Relaxed structures from a DFT study of the reaction SiHCl* → SiH* + Cl* (decomposition of an adsorbed fragment; the group's Cl moves to a surface Si atom that is two bonds from its site) bridging the two atoms of one dimer (Si and Si) on otherwise clean Si0.5Ge0.5(001)-2×1, strained to the lattice of Si (−2.0%)

They can include metastable forms and reference structures, such as a clean host or a free molecule. Learned potentials proposed many of the starting structures, and made any amorphous part.

A slab (ClGe55H33Si58), relaxed in r2SCAN+rVV10 with the first 64 atoms held:
147
Lattice="15.3748 0 0 0 15.3748 0 0 0 25" pbc="T T F"
H 1.922 0.803 6.033
H 5.766 0.766 6
H 9.609 0.803 6.033
H 13.453 0.766 6
H 1.922 3.04 6.033
H 9.609 3.04 6.033
H 5.766 3.078 6
H 13.453 3.078 6
H 1.922 4.647 6.033
H 5.766 4.647 6.033
H 9.609 4.61 6
H 13.453 4.61 6
H 1.922 6.884 6.033
H 5.766 6.884 6.033
H 9.609 6.921 6
H 13.453 6.921 6
H 1.922 8.453 6
H 5.766 8.453 6
H 9.609 8.453 6
H 13.453 8.491 6.033
H 13.453 10.728 6.033
H 1.922 10.765 6
H 5.766 10.765 6
H 9.609 10.765 6
H 1.922 12.335 6.033
H 5.766 12.335 6.033
H 9.609 12.297 6
H 13.453 12.335 6.033
H 1.922 14.571 6.033
H 5.766 14.571 6.033
H 9.609 14.609 6
H 13.453 14.571 6.033
Si 1.922 1.922 7.018
Ge 5.766 1.922 7.018
Si 9.609 1.922 7.018
Ge 13.453 1.922 7.018
Si 1.922 5.766 7.018
Si 5.766 5.766 7.018
Ge 9.609 5.766 7.018
Ge 13.453 5.766 7.018
Ge 1.922 9.609 7.018
Ge 5.766 9.609 7.018
Ge 9.609 9.609 7.018
Si 13.453 9.609 7.018
Si 1.922 13.453 7.018
Si 5.766 13.453 7.018
Ge 9.609 13.453 7.018
Si 13.453 13.453 7.018
Si 0 1.922 8.424
Ge 3.844 1.922 8.424
Si 7.687 1.922 8.424
Ge 11.531 1.922 8.424
Ge 0 5.766 8.424
Si 3.844 5.766 8.424
Ge 7.687 5.766 8.424
Ge 11.531 5.766 8.424
Ge 0 9.609 8.424
Si 3.844 9.609 8.424
Si 7.687 9.609 8.424
Si 11.531 9.609 8.424
Ge 0 13.453 8.424
Ge 3.844 13.453 8.424
Si 7.687 13.453 8.424
Si 11.531 13.453 8.424
Si 7.667 0 9.79
Si 15.322 0.03 9.812
Ge 7.674 3.814 9.83
Si 11.605 3.844 9.828
Ge 15.333 3.815 9.842
Si 3.89 3.866 9.784
Ge 3.828 7.689 9.821
Si 15.341 7.687 9.828
Ge 3.877 11.504 9.833
Si 7.698 11.528 9.767
Si 11.561 11.532 9.776
Si 15.367 11.533 9.815
Ge 7.667 7.715 9.852
Ge 11.535 7.719 9.851
Ge 11.548 15.343 9.86
Ge 3.835 15.373 9.874
Si 1.851 0.029 11.148
Ge 1.979 3.814 11.144
Si 1.868 7.717 11.143
Si 1.907 11.512 11.119
Si 9.622 11.526 11.075
Ge 9.665 3.8 11.158
Si 9.596 7.726 11.198
Si 9.558 15.35 11.152
Si 13.47 0.008 11.296
Ge 5.746 3.833 11.306
Si 13.447 3.829 11.306
Ge 5.738 7.702 11.343
Ge 13.47 7.713 11.331
Ge 5.838 11.528 11.288
Ge 13.47 11.544 11.273
Ge 5.791 15.364 11.32
Si 9.593 13.411 12.446
Si 1.925 1.896 12.524
Si 9.603 1.866 12.517
Ge 1.916 5.788 12.536
Ge 9.663 5.773 12.535
Si 1.905 9.629 12.47
Si 9.64 9.664 12.478
Ge 1.909 13.448 12.494
Si 13.446 1.921 12.683
Si 13.502 13.484 12.699
Ge 5.722 1.917 12.814
Ge 13.489 5.736 12.786
Ge 5.736 5.754 12.799
Ge 5.751 9.633 12.82
Si 13.482 9.646 12.753
Ge 5.798 13.43 12.816
Ge 0.043 1.866 14.041
Si 0.1 9.545 14.005
Si 3.673 9.708 14.039
Si 7.836 9.653 14.029
Ge 11.456 9.74 14.041
Ge 11.472 13.329 13.966
Ge 7.794 1.764 14.115
Si 3.689 1.997 14.083
Ge 11.479 2.061 14.056
Ge 7.778 5.797 14.126
Si 0.095 5.91 14.123
Si 3.747 13.275 14.08
Si 7.854 13.537 14.066
Si 0.049 13.569 14.069
Ge 3.755 5.634 14.222
Ge 11.469 5.673 14.159
Si 2.798 7.699 14.816
Si 0.948 11.563 14.781
Si 0.954 3.89 14.852
Si 8.802 11.586 14.864
Ge 2.856 15.309 14.882
Ge 10.552 15.364 14.858
Ge 8.79 3.789 15.005
Si 10.919 7.737 15.204
Si 8.477 7.77 15.227
Si 0.573 7.765 15.523
Si 8.271 15.291 15.611
Si 11.094 3.823 15.676
Ge 3.219 11.49 15.668
Ge 11.086 11.571 15.714
Ge 0.475 15.37 15.69
Ge 3.213 3.74 15.756
Si 9.714 7.728 17.179
H 9.659 6.449 17.929
Cl 9.654 9.308 18.493

A slab (ClGe55H33Si58), relaxed in r2SCAN+rVV10 with the first 64 atoms held:
147
Lattice="15.3748 0 0 0 15.3748 0 0 0 25" pbc="T T F"
H 1.922 0.803 6.033
H 5.766 0.766 6
H 9.609 0.803 6.033
H 13.453 0.766 6
H 1.922 3.04 6.033
H 9.609 3.04 6.033
H 5.766 3.078 6
H 13.453 3.078 6
H 1.922 4.647 6.033
H 5.766 4.647 6.033
H 9.609 4.61 6
H 13.453 4.61 6
H 1.922 6.884 6.033
H 5.766 6.884 6.033
H 9.609 6.921 6
H 13.453 6.921 6
H 1.922 8.453 6
H 5.766 8.453 6
H 9.609 8.453 6
H 13.453 8.491 6.033
H 13.453 10.728 6.033
H 1.922 10.765 6
H 5.766 10.765 6
H 9.609 10.765 6
H 1.922 12.335 6.033
H 5.766 12.335 6.033
H 9.609 12.297 6
H 13.453 12.335 6.033
H 1.922 14.571 6.033
H 5.766 14.571 6.033
H 9.609 14.609 6
H 13.453 14.571 6.033
Si 1.922 1.922 7.018
Ge 5.766 1.922 7.018
Si 9.609 1.922 7.018
Ge 13.453 1.922 7.018
Si 1.922 5.766 7.018
Si 5.766 5.766 7.018
Ge 9.609 5.766 7.018
Ge 13.453 5.766 7.018
Ge 1.922 9.609 7.018
Ge 5.766 9.609 7.018
Ge 9.609 9.609 7.018
Si 13.453 9.609 7.018
Si 1.922 13.453 7.018
Si 5.766 13.453 7.018
Ge 9.609 13.453 7.018
Si 13.453 13.453 7.018
Si 0 1.922 8.424
Ge 3.844 1.922 8.424
Si 7.687 1.922 8.424
Ge 11.531 1.922 8.424
Ge 0 5.766 8.424
Si 3.844 5.766 8.424
Ge 7.687 5.766 8.424
Ge 11.531 5.766 8.424
Ge 0 9.609 8.424
Si 3.844 9.609 8.424
Si 7.687 9.609 8.424
Si 11.531 9.609 8.424
Ge 0 13.453 8.424
Ge 3.844 13.453 8.424
Si 7.687 13.453 8.424
Si 11.531 13.453 8.424
Si 7.685 0.002 9.783
Si 15.336 0.029 9.81
Ge 7.651 3.815 9.84
Si 11.587 3.841 9.824
Ge 15.305 3.812 9.835
Si 3.86 3.868 9.791
Ge 3.864 7.691 9.81
Ge 7.695 7.717 9.844
Si 15.368 7.688 9.83
Ge 3.85 11.504 9.842
Si 7.677 11.529 9.778
Si 11.542 11.531 9.77
Si 15.35 11.531 9.814
Ge 3.864 0.001 9.864
Ge 11.562 7.718 9.86
Ge 11.565 15.341 9.869
Si 1.88 0.035 11.122
Ge 1.933 3.818 11.147
Si 1.914 7.724 11.126
Si 1.875 11.513 11.136
Si 9.607 11.524 11.076
Ge 9.65 3.8 11.159
Si 9.618 7.725 11.2
Si 9.569 15.349 11.154
Ge 5.711 3.837 11.319
Si 13.422 3.82 11.301
Ge 5.774 7.707 11.33
Ge 13.508 7.705 11.347
Ge 5.804 11.534 11.306
Ge 13.442 11.534 11.26
Ge 5.82 15.372 11.31
Si 13.496 15.372 11.309
Si 9.585 13.409 12.449
Si 1.929 1.888 12.511
Si 9.6 1.866 12.52
Ge 1.92 5.805 12.516
Ge 9.67 5.771 12.537
Si 1.906 9.616 12.477
Si 9.644 9.662 12.48
Ge 1.904 13.473 12.48
Si 13.442 1.914 12.689
Si 13.493 13.463 12.701
Ge 5.716 1.916 12.818
Ge 13.501 5.716 12.793
Ge 5.749 5.771 12.8
Ge 5.753 9.628 12.828
Si 13.485 9.646 12.756
Ge 5.785 13.45 12.822
Ge 0.049 2.046 14.029
Si 7.841 9.65 14.029
Si 0.102 9.71 14.012
Ge 11.459 9.742 14.044
Si 0.052 13.28 14.04
Ge 11.465 13.319 13.967
Si 3.679 1.77 14.076
Ge 7.79 1.763 14.117
Ge 11.474 2.061 14.06
Si 0.119 5.638 14.123
Ge 7.786 5.803 14.129
Si 3.676 9.502 14.054
Si 7.844 13.543 14.068
Si 3.728 13.616 14.08
Ge 11.477 5.664 14.162
Ge 3.748 5.943 14.179
Si 0.957 7.694 14.808
Ge 2.819 11.567 14.845
Ge 2.824 3.832 14.912
Si 8.789 11.59 14.867
Ge 0.909 15.32 14.9
Ge 10.554 15.36 14.857
Ge 8.781 3.788 15.011
Si 10.937 7.733 15.205
Si 8.496 7.771 15.23
Si 0.521 11.496 15.527
Si 0.528 3.838 15.607
Si 3.159 7.793 15.615
Si 8.273 15.292 15.613
Si 11.087 3.82 15.681
Ge 11.074 11.569 15.72
Ge 3.288 15.372 15.724
Si 9.731 7.726 17.182
H 9.675 6.447 17.931
Cl 9.679 9.305 18.497

A slab (ClGe55H33Si58), relaxed in r2SCAN+rVV10 with the first 64 atoms held:
147
Lattice="15.3748 0 0 0 15.3748 0 0 0 25" pbc="T T F"
H 1.922 0.803 6.033
H 5.766 0.766 6
H 9.609 0.803 6.033
H 13.453 0.766 6
H 1.922 3.04 6.033
H 9.609 3.04 6.033
H 5.766 3.078 6
H 13.453 3.078 6
H 1.922 4.647 6.033
H 5.766 4.647 6.033
H 9.609 4.61 6
H 13.453 4.61 6
H 1.922 6.884 6.033
H 5.766 6.884 6.033
H 9.609 6.921 6
H 13.453 6.921 6
H 1.922 8.453 6
H 5.766 8.453 6
H 9.609 8.453 6
H 13.453 8.491 6.033
H 13.453 10.728 6.033
H 1.922 10.765 6
H 5.766 10.765 6
H 9.609 10.765 6
H 1.922 12.335 6.033
H 5.766 12.335 6.033
H 9.609 12.297 6
H 13.453 12.335 6.033
H 1.922 14.571 6.033
H 5.766 14.571 6.033
H 9.609 14.609 6
H 13.453 14.571 6.033
Si 1.922 1.922 7.018
Ge 5.766 1.922 7.018
Si 9.609 1.922 7.018
Ge 13.453 1.922 7.018
Si 1.922 5.766 7.018
Si 5.766 5.766 7.018
Ge 9.609 5.766 7.018
Ge 13.453 5.766 7.018
Ge 1.922 9.609 7.018
Ge 5.766 9.609 7.018
Ge 9.609 9.609 7.018
Si 13.453 9.609 7.018
Si 1.922 13.453 7.018
Si 5.766 13.453 7.018
Ge 9.609 13.453 7.018
Si 13.453 13.453 7.018
Si 0 1.922 8.424
Ge 3.844 1.922 8.424
Si 7.687 1.922 8.424
Ge 11.531 1.922 8.424
Ge 0 5.766 8.424
Si 3.844 5.766 8.424
Ge 7.687 5.766 8.424
Ge 11.531 5.766 8.424
Ge 0 9.609 8.424
Si 3.844 9.609 8.424
Si 7.687 9.609 8.424
Si 11.531 9.609 8.424
Ge 0 13.453 8.424
Ge 3.844 13.453 8.424
Si 7.687 13.453 8.424
Si 11.531 13.453 8.424
Si 7.673 0.001 9.782
Si 15.322 0.028 9.81
Ge 7.656 3.816 9.833
Si 11.588 3.841 9.828
Ge 15.327 3.815 9.843
Si 3.885 3.867 9.783
Ge 3.849 7.687 9.828
Ge 11.546 7.72 9.848
Si 15.356 7.689 9.822
Ge 3.864 11.503 9.828
Si 7.695 11.529 9.767
Si 11.554 11.533 9.779
Si 15.353 11.535 9.82
Ge 3.833 -0.001 9.874
Ge 7.684 7.711 9.862
Ge 11.557 15.343 9.857
Si 1.848 0.027 11.149
Ge 1.974 3.815 11.144
Si 1.881 7.716 11.14
Si 1.897 11.511 11.119
Si 9.615 11.528 11.083
Si 9.564 15.354 11.139
Ge 9.644 3.791 11.162
Si 9.623 7.716 11.21
Si 13.479 0.003 11.298
Ge 5.729 3.843 11.314
Si 13.431 3.82 11.299
Ge 13.485 7.729 11.316
Ge 5.825 11.512 11.273
Ge 13.454 11.559 11.288
Ge 5.799 15.373 11.307
Ge 5.758 7.686 11.363
Si 9.642 13.428 12.44
Si 1.923 1.896 12.523
Si 9.599 1.854 12.523
Ge 1.926 5.79 12.536
Si 1.907 9.627 12.465
Si 9.642 9.661 12.487
Ge 1.898 13.444 12.496
Ge 9.606 5.755 12.551
Si 13.439 1.921 12.679
Ge 13.518 5.743 12.748
Si 13.464 13.495 12.729
Ge 5.724 1.912 12.806
Ge 5.775 5.747 12.84
Ge 5.756 9.635 12.823
Si 13.484 9.649 12.754
Ge 5.759 13.428 12.776
Ge 11.467 1.828 14.043
Ge 0.038 1.87 14.035
Si 0.104 9.552 14
Si 7.837 9.64 14.044
Si 3.673 9.702 14.035
Ge 11.459 9.758 14.048
Si 7.819 13.43 14.013
Ge 11.43 13.492 14.021
Si 3.691 1.995 14.078
Ge 7.78 2.004 14.137
Ge 11.523 5.798 14.142
Si 0.102 5.922 14.12
Si 3.736 13.27 14.082
Si 0.033 13.578 14.071
Ge 3.765 5.63 14.222
Ge 7.814 5.653 14.187
Si 0.95 3.894 14.843
Si 2.801 7.691 14.818
Si 0.944 11.576 14.779
Si 8.795 15.367 14.831
Si 10.535 3.817 14.893
Si 8.876 11.555 14.864
Ge 2.857 15.31 14.882
Si 8.405 7.719 15.22
Si 10.848 7.784 15.224
Si 0.574 7.774 15.524
Ge 0.476 0.002 15.687
Ge 3.216 11.482 15.667
Ge 11.14 11.626 15.686
Ge 11.057 15.338 15.68
Ge 3.206 3.738 15.751
Ge 8.284 3.801 15.815
Si 9.627 7.727 17.186
H 9.64 6.445 17.934
Cl 9.559 9.302 18.503

A slab (ClGe55H33Si58), relaxed in r2SCAN+rVV10 with the first 64 atoms held:
147
Lattice="15.3748 0 0 0 15.3748 0 0 0 25" pbc="T T F"
H 1.922 0.803 6.033
H 5.766 0.766 6
H 9.609 0.803 6.033
H 13.453 0.766 6
H 1.922 3.04 6.033
H 9.609 3.04 6.033
H 5.766 3.078 6
H 13.453 3.078 6
H 1.922 4.647 6.033
H 5.766 4.647 6.033
H 9.609 4.61 6
H 13.453 4.61 6
H 1.922 6.884 6.033
H 5.766 6.884 6.033
H 9.609 6.921 6
H 13.453 6.921 6
H 1.922 8.453 6
H 5.766 8.453 6
H 9.609 8.453 6
H 13.453 8.491 6.033
H 13.453 10.728 6.033
H 1.922 10.765 6
H 5.766 10.765 6
H 9.609 10.765 6
H 1.922 12.335 6.033
H 5.766 12.335 6.033
H 9.609 12.297 6
H 13.453 12.335 6.033
H 1.922 14.571 6.033
H 5.766 14.571 6.033
H 9.609 14.609 6
H 13.453 14.571 6.033
Si 1.922 1.922 7.018
Ge 5.766 1.922 7.018
Si 9.609 1.922 7.018
Ge 13.453 1.922 7.018
Si 1.922 5.766 7.018
Si 5.766 5.766 7.018
Ge 9.609 5.766 7.018
Ge 13.453 5.766 7.018
Ge 1.922 9.609 7.018
Ge 5.766 9.609 7.018
Ge 9.609 9.609 7.018
Si 13.453 9.609 7.018
Si 1.922 13.453 7.018
Si 5.766 13.453 7.018
Ge 9.609 13.453 7.018
Si 13.453 13.453 7.018
Si 0 1.922 8.424
Ge 3.844 1.922 8.424
Si 7.687 1.922 8.424
Ge 11.531 1.922 8.424
Ge 0 5.766 8.424
Si 3.844 5.766 8.424
Ge 7.687 5.766 8.424
Ge 11.531 5.766 8.424
Ge 0 9.609 8.424
Si 3.844 9.609 8.424
Si 7.687 9.609 8.424
Si 11.531 9.609 8.424
Ge 0 13.453 8.424
Ge 3.844 13.453 8.424
Si 7.687 13.453 8.424
Si 11.531 13.453 8.424
Si 7.675 0.001 9.784
Si 15.328 0.028 9.809
Ge 7.648 3.816 9.83
Si 11.582 3.841 9.828
Ge 15.324 3.815 9.844
Si 3.879 3.868 9.78
Ge 3.855 7.688 9.83
Ge 11.546 7.718 9.844
Si 15.362 7.688 9.818
Ge 3.869 11.502 9.83
Si 7.689 11.53 9.775
Si 11.546 11.533 9.778
Si 15.358 11.536 9.822
Ge 7.681 7.71 9.861
Ge 11.563 15.345 9.854
Ge 3.842 15.373 9.876
Si 1.854 0.028 11.147
Ge 1.971 3.816 11.145
Si 1.885 7.718 11.138
Si 1.901 11.513 11.121
Si 9.614 11.529 11.09
Si 9.573 15.357 11.135
Ge 9.635 3.792 11.158
Si 9.625 7.713 11.203
Si 13.482 0.009 11.294
Ge 5.72 3.846 11.309
Si 13.426 3.818 11.298
Ge 13.489 7.719 11.304
Ge 5.819 11.511 11.29
Ge 13.447 11.559 11.278
Ge 5.805 15.362 11.316
Ge 5.76 7.696 11.374
Si 9.58 13.436 12.445
Si 1.918 1.896 12.522
Si 9.588 1.856 12.517
Ge 1.92 5.792 12.534
Ge 9.587 5.755 12.547
Si 1.907 9.627 12.467
Si 9.567 9.652 12.48
Ge 1.901 13.449 12.497
Si 13.434 1.921 12.684
Ge 13.517 5.741 12.749
Si 13.507 9.645 12.73
Si 13.483 13.492 12.718
Ge 5.712 1.916 12.796
Ge 5.77 5.746 12.838
Ge 5.782 13.427 12.801
Ge 5.778 9.632 12.851
Ge 11.453 1.833 14.036
Ge 0.034 1.867 14.036
Si 0.107 9.546 14.005
Ge 11.467 9.623 13.989
Si 3.677 9.699 14.032
Si 7.834 13.32 14.043
Ge 11.445 13.641 13.994
Si 3.685 1.993 14.076
Ge 7.765 2.007 14.124
Ge 11.51 5.784 14.126
Si 0.1 5.918 14.121
Si 7.854 9.745 14.083
Si 3.743 13.266 14.081
Si 0.04 13.578 14.075
Ge 3.76 5.629 14.221
Ge 7.801 5.661 14.196
Si 0.946 3.891 14.846
Si 2.798 7.692 14.815
Si 0.942 11.571 14.782
Si 8.694 15.334 14.816
Si 10.516 3.815 14.892
Ge 10.484 11.622 14.906
Ge 2.859 15.304 14.881
Si 10.785 7.736 15.23
Si 8.348 7.754 15.212
Si 0.57 7.768 15.529
Si 8.194 11.556 15.594
Ge 0.477 0.003 15.691
Ge 10.97 0.019 15.702
Ge 3.201 3.737 15.749
Ge 3.212 11.478 15.663
Ge 8.267 3.798 15.815
Si 9.564 7.72 17.188
H 9.591 6.44 17.939
Cl 9.647 9.297 18.503

A slab (ClGe55H33Si58), relaxed in r2SCAN+rVV10 with the first 64 atoms held:
147
Lattice="15.3748 0 0 0 15.3748 0 0 0 25" pbc="T T F"
H 1.922 0.803 6.033
H 5.766 0.766 6
H 9.609 0.803 6.033
H 13.453 0.766 6
H 1.922 3.04 6.033
H 9.609 3.04 6.033
H 5.766 3.078 6
H 13.453 3.078 6
H 1.922 4.647 6.033
H 5.766 4.647 6.033
H 9.609 4.61 6
H 13.453 4.61 6
H 1.922 6.884 6.033
H 5.766 6.884 6.033
H 9.609 6.921 6
H 13.453 6.921 6
H 1.922 8.453 6
H 5.766 8.453 6
H 9.609 8.453 6
H 13.453 8.491 6.033
H 13.453 10.728 6.033
H 1.922 10.765 6
H 5.766 10.765 6
H 9.609 10.765 6
H 1.922 12.335 6.033
H 5.766 12.335 6.033
H 9.609 12.297 6
H 13.453 12.335 6.033
H 1.922 14.571 6.033
H 5.766 14.571 6.033
H 9.609 14.609 6
H 13.453 14.571 6.033
Si 1.922 1.922 7.018
Ge 5.766 1.922 7.018
Si 9.609 1.922 7.018
Ge 13.453 1.922 7.018
Si 1.922 5.766 7.018
Si 5.766 5.766 7.018
Ge 9.609 5.766 7.018
Ge 13.453 5.766 7.018
Ge 1.922 9.609 7.018
Ge 5.766 9.609 7.018
Ge 9.609 9.609 7.018
Si 13.453 9.609 7.018
Si 1.922 13.453 7.018
Si 5.766 13.453 7.018
Ge 9.609 13.453 7.018
Si 13.453 13.453 7.018
Si 0 1.922 8.424
Ge 3.844 1.922 8.424
Si 7.687 1.922 8.424
Ge 11.531 1.922 8.424
Ge 0 5.766 8.424
Si 3.844 5.766 8.424
Ge 7.687 5.766 8.424
Ge 11.531 5.766 8.424
Ge 0 9.609 8.424
Si 3.844 9.609 8.424
Si 7.687 9.609 8.424
Si 11.531 9.609 8.424
Ge 0 13.453 8.424
Ge 3.844 13.453 8.424
Si 7.687 13.453 8.424
Si 11.531 13.453 8.424
Si 7.678 0.001 9.789
Si 15.32 0.025 9.813
Ge 7.66 3.825 9.846
Ge 15.332 3.81 9.836
Si 3.88 3.864 9.777
Si 11.581 3.853 9.844
Ge 3.845 7.687 9.819
Ge 11.553 7.717 9.84
Si 15.364 7.688 9.813
Ge 3.864 11.503 9.827
Si 7.693 11.526 9.774
Si 11.555 11.532 9.782
Si 15.355 11.536 9.82
Ge 3.833 -0.001 9.875
Ge 7.679 7.711 9.858
Ge 11.56 15.345 9.859
Si 1.848 0.024 11.15
Ge 1.974 3.809 11.142
Si 1.884 7.72 11.137
Si 1.899 11.513 11.118
Si 9.618 11.549 11.088
Si 9.574 15.353 11.146
Ge 9.639 3.806 11.212
Si 9.627 7.745 11.192
Ge 5.719 3.82 11.306
Si 13.441 3.797 11.289
Ge 5.748 7.689 11.349
Ge 13.495 7.725 11.297
Ge 5.817 11.518 11.276
Ge 13.457 11.564 11.284
Ge 5.798 15.358 11.308
Si 13.476 15.36 11.306
Si 1.924 1.893 12.525
Si 9.605 1.85 12.544
Ge 1.928 5.79 12.521
Si 1.904 9.629 12.467
Si 9.624 9.666 12.478
Ge 1.896 13.444 12.501
Si 9.631 13.434 12.458
Ge 9.611 5.844 12.607
Si 13.44 1.905 12.682
Ge 13.555 5.727 12.704
Si 13.487 9.642 12.726
Ge 5.722 1.897 12.807
Ge 5.738 5.736 12.803
Ge 5.745 9.626 12.81
Ge 5.772 13.427 12.792
Si 13.438 13.484 12.752
Ge 0.037 1.85 14.04
Si 0.095 9.545 13.992
Si 3.672 9.706 14.037
Si 7.831 9.688 13.999
Ge 11.473 9.768 14.012
Si 7.839 13.36 14.001
Ge 11.48 1.78 14.065
Si 3.69 1.986 14.079
Ge 7.78 1.957 14.137
Ge 11.598 5.747 14.128
Si 0.114 5.904 14.104
Si 3.74 13.263 14.081
Ge 11.405 13.421 14.056
Si 0.025 13.562 14.067
Ge 3.753 5.626 14.215
Ge 7.736 5.637 14.193
Si 0.951 3.874 14.84
Si 2.796 7.695 14.806
Si 0.94 11.564 14.778
Si 10.549 3.781 14.868
Ge 2.857 15.298 14.885
Si 8.765 15.308 14.854
Si 10.972 7.766 15.144
Si 8.292 7.728 15.158
Si 8.55 11.527 15.274
Si 0.565 7.762 15.51
Ge 3.208 3.734 15.748
Ge 3.213 11.481 15.672
Ge 11.007 11.556 15.685
Ge 11.034 15.295 15.69
Ge 0.475 15.357 15.688
Ge 8.303 3.78 15.776
Si 9.646 7.629 16.997
Cl 7.494 11.544 17.082
H 9.658 6.138 17.239

A slab (ClGe55H33Si58), relaxed in r2SCAN+rVV10 with the first 64 atoms held:
147
Lattice="15.3748 0 0 0 15.3748 0 0 0 25" pbc="T T F"
H 1.922 0.803 6.033
H 5.766 0.766 6
H 9.609 0.803 6.033
H 13.453 0.766 6
H 1.922 3.04 6.033
H 9.609 3.04 6.033
H 5.766 3.078 6
H 13.453 3.078 6
H 1.922 4.647 6.033
H 5.766 4.647 6.033
H 9.609 4.61 6
H 13.453 4.61 6
H 1.922 6.884 6.033
H 5.766 6.884 6.033
H 9.609 6.921 6
H 13.453 6.921 6
H 1.922 8.453 6
H 5.766 8.453 6
H 9.609 8.453 6
H 13.453 8.491 6.033
H 13.453 10.728 6.033
H 1.922 10.765 6
H 5.766 10.765 6
H 9.609 10.765 6
H 1.922 12.335 6.033
H 5.766 12.335 6.033
H 9.609 12.297 6
H 13.453 12.335 6.033
H 1.922 14.571 6.033
H 5.766 14.571 6.033
H 9.609 14.609 6
H 13.453 14.571 6.033
Si 1.922 1.922 7.018
Ge 5.766 1.922 7.018
Si 9.609 1.922 7.018
Ge 13.453 1.922 7.018
Si 1.922 5.766 7.018
Si 5.766 5.766 7.018
Ge 9.609 5.766 7.018
Ge 13.453 5.766 7.018
Ge 1.922 9.609 7.018
Ge 5.766 9.609 7.018
Ge 9.609 9.609 7.018
Si 13.453 9.609 7.018
Si 1.922 13.453 7.018
Si 5.766 13.453 7.018
Ge 9.609 13.453 7.018
Si 13.453 13.453 7.018
Si 0 1.922 8.424
Ge 3.844 1.922 8.424
Si 7.687 1.922 8.424
Ge 11.531 1.922 8.424
Ge 0 5.766 8.424
Si 3.844 5.766 8.424
Ge 7.687 5.766 8.424
Ge 11.531 5.766 8.424
Ge 0 9.609 8.424
Si 3.844 9.609 8.424
Si 7.687 9.609 8.424
Si 11.531 9.609 8.424
Ge 0 13.453 8.424
Ge 3.844 13.453 8.424
Si 7.687 13.453 8.424
Si 11.531 13.453 8.424
Si 7.676 0.001 9.789
Si 15.328 0.028 9.809
Ge 7.661 3.826 9.848
Ge 15.328 3.81 9.841
Si 3.877 3.863 9.775
Ge 3.847 7.688 9.821
Ge 11.551 7.716 9.839
Si 15.368 7.686 9.81
Ge 3.867 11.503 9.827
Si 7.689 11.529 9.775
Si 11.547 11.532 9.78
Si 15.361 11.535 9.816
Si 11.58 3.853 9.85
Ge 7.67 7.711 9.851
Ge 11.561 15.345 9.859
Ge 3.844 15.371 9.88
Si 1.854 0.03 11.148
Si 9.572 0.01 11.144
Ge 1.973 3.809 11.145
Si 1.884 7.715 11.136
Si 1.901 11.513 11.119
Si 9.614 11.556 11.094
Ge 9.637 3.81 11.219
Si 9.615 7.72 11.18
Si 13.484 0.007 11.296
Ge 5.714 3.814 11.298
Si 13.439 3.792 11.3
Ge 13.499 7.699 11.289
Ge 5.815 11.519 11.283
Ge 13.454 11.556 11.27
Ge 5.808 15.358 11.324
Ge 5.75 7.681 11.354
Si 1.922 1.894 12.531
Ge 1.923 5.79 12.528
Si 1.905 9.626 12.462
Si 9.571 9.649 12.451
Ge 1.904 13.448 12.494
Si 9.582 13.457 12.457
Si 9.613 1.864 12.555
Ge 9.619 5.847 12.617
Si 13.418 1.902 12.707
Ge 13.535 5.721 12.724
Si 13.525 9.629 12.698
Si 13.493 13.484 12.709
Ge 5.737 1.901 12.814
Ge 5.75 5.724 12.797
Ge 5.751 9.624 12.813
Ge 5.79 13.421 12.813
Ge 11.491 9.576 13.948
Ge 0.031 1.85 14.042
Si 0.107 9.53 14.001
Si 3.672 9.697 14.028
Si 7.826 9.712 14.029
Ge 11.462 13.631 13.992
Ge 11.441 1.847 14.064
Si 3.697 1.987 14.077
Ge 7.788 2.002 14.147
Ge 11.555 5.671 14.109
Si 0.107 5.894 14.106
Si 3.742 13.265 14.078
Si 7.843 13.316 14.067
Si 0.045 13.566 14.071
Ge 3.763 5.618 14.211
Ge 7.739 5.573 14.189
Si 0.95 3.868 14.847
Si 2.802 7.683 14.802
Si 0.94 11.557 14.776
Si 8.723 15.325 14.832
Ge 10.52 11.583 14.854
Ge 2.862 15.304 14.884
Si 8.26 7.695 15.095
Si 10.952 7.663 15.203
Si 10.803 3.77 15.323
Si 0.572 7.746 15.518
Si 8.242 11.496 15.551
Ge 10.998 -0.001 15.706
Ge 3.212 3.732 15.748
Ge 3.211 11.476 15.66
Ge 0.478 15.364 15.693
Ge 8.349 3.778 15.821
Si 9.549 7.606 16.991
Cl 11.839 3.732 17.141
H 9.587 6.112 17.217
